DFT results

O interstitial in amorphous In-Ga-Zn-O (In:Ga:Zn = 1:4:1) (charge -1, with O bonded to Ga at 1.87 Å, In at 2.21 Å) was studied in r2SCAN (remark: a learned potential made the glass; a lower form of another sort isn't counted), where its Bader charge of that O equals -0.91 e.